With PW6B95-D3(BJ)//ωB97X-D3(BJ), we obtain for the gas-phase ligand exchange Pt(CH3)3Cp + BH3 → PtH(CH3)2Cp + BH2CH3 (remark: not checked against measurements) a molar reaction enthalpy Δ$_{r}$H at T = 298 K of -70.4 kJ/mol.
Calculations on the gas-phase reaction SiH3(NC4H8) → SiH2 + pyrrolidine (NC4H8: pyrrolidino) with r²SCAN-D4//PBE0-D3(BJ) (remark: not checked against measurements) yield a ΔH(298 K) of reaction of 295.3 kJ/mol.
Calculations on the gas-phase reaction SiMe3(NC4H8) + NH3 → SiMe2(NH2)(NC4H8) + CH4 (NC4H8: pyrrolidino) with ωB97M(2)//PBE0-D3(BJ) yield a ΔH(298 K) of reaction of -64.9 kJ/mol.
With CCSD(T)//ωB97X-D3(BJ), we obtain for the metathesis reaction BBr$_{3}$ + SiH$_{3}$N(CH$_{3}$)$_{2}$ → BBr$_{2}$N(CH$_{3}$)$_{2}$ + SiH$_{3}$Br in the gas phase (remark: not checked against measurements) a molar reaction enthalpy Δ$_{r}$H at T = 298 K of -119.2 kJ/mol.
Calculations on the gas-phase reaction V(NtBu)(OiPr)3 → V(NtBu)H(OiPr)2 + Me2CO with ωB97M-V//PBE0-D3(BJ) (remark: not checked against measurements) yield a ΔH(298 K) of reaction of 161.3 kJ/mol, a G(products) − G(reactants) at 298 K and 1 bar of 101 kJ/mol, a G(products) − G(reactants) at 500 K and 1 bar of 58 kJ/mol and a G(products) − G(reactants) at 700 K and 1 bar of 16 kJ/mol.
Calculations on the gas-phase ligand exchange Pt(CH3)2(cod) + SiH2Cl2 → Pt(CH3)(cod)Cl + SiH2ClCH3 (cod: 1,5-cyclooctadiene) with r²SCAN-D4//ωB97X-D3(BJ) (remark: not checked against measurements) yield a molar reaction enthalpy Δ$_{r}$H at T = 298 K of -36.1 kJ/mol.
With ωB97M-V//ωB97X-D3(BJ), we obtain for the gas-phase ligand exchange GeCl4 + AlI3 → GeCl3I + AlClI2 (remark: not checked against measurements) a molar reaction enthalpy Δ$_{r}$H at T = 298 K of -18.4 kJ/mol, a Gibbs free energy of reaction at 100 °C and 1 bar of -27.0 kJ/mol, a Gibbs free energy of reaction at 200 °C and 1 bar of -29.3 kJ/mol, a Gibbs free energy of reaction at 300 °C and 1 bar of -31.6 kJ/mol and a Gibbs free energy of reaction at 400 °C and 1 bar of -34.0 kJ/mol.
With CCSD(T)//PBE0-D3(BJ), we obtain for the gas-phase reaction SiH4 + H2O → SiH3(OH) + H2 a ΔH(298 K) of reaction of -69.5 kJ/mol.
Calculations on the gas-phase oxidative addition Rh(C2H4)(acac) + SiH4 → RhH(C2H4)(SiH3)(acac) (acac: acetylacetonate) with ωB97M-V//ωB97X-D3(BJ) (remark: this method missed its lab check on transition metals' reaction enthalpies; the bond is only partly broken in the product) yield a molar reaction enthalpy Δ$_{r}$H at T = 298 K of -145.1 kJ/mol, a Gibbs free energy of reaction at 100 °C and 1 bar of -89.3 kJ/mol, a Gibbs free energy of reaction at 200 °C and 1 bar of -74.1 kJ/mol, a Gibbs free energy of reaction at 300 °C and 1 bar of -59.1 kJ/mol and a Gibbs free energy of reaction at 400 °C and 1 bar of -44.3 kJ/mol.
With ωB97M(2)//PBE0-D3(BJ), we obtain for the gas-phase reaction SeI2 + NH3 → SeI(NH2) + HI (remark: not checked against measurements) a ΔH(298 K) of reaction of 64.3 kJ/mol.
With ωB97M-V//ωB97X-D3(BJ), we obtain for the gas-phase protolysis In(CH3)3 + HCl → In(CH3)2Cl + CH4 a molar reaction enthalpy Δ$_{r}$H at T = 298 K of -162.7 kJ/mol, a Gibbs free energy of reaction at 100 °C and 1 bar of -156.7 kJ/mol, a Gibbs free energy of reaction at 200 °C and 1 bar of -155.2 kJ/mol, a Gibbs free energy of reaction at 300 °C and 1 bar of -153.4 kJ/mol and a Gibbs free energy of reaction at 400 °C and 1 bar of -151.5 kJ/mol.
With optB88-vdW//PBE0-D3(BJ), we obtain for the gas-phase reaction CH2F2 → CH2F + F (remark: not checked against measurements) an enthalpy change for the reaction at 298 K of 504.2 kJ/mol.